Compound	Space group	System	Theory	Result
Mg2NiO3	P-3m1	(11-20) surface, 4.5 Å film	PBEsol+SOC	magnetic moment 0.22 μ_B/atom
Rh5GaS8 (rhodium gallium sulfide)	F222	point defect N_S (next to 1 Ga and 3 Rh), substituted fraction x = 1/16	r2SCAN+rVV10	electronic density of states near the Fermi level (within about 0.4 eV) 0.378 states/eV per atom